First-principles data

With band alignment (HSE06, as a correction to r2SCAN), we obtain for a (211)-oriented surface of triclinic Sc2HfO5 (P-1) (against: GaAs) (remark: about 0.3 eV less on a face of like energy) a valence-band discontinuity ΔEv seen by holes from GaAs (HSE06 hybrid functional) of 2.23 eV.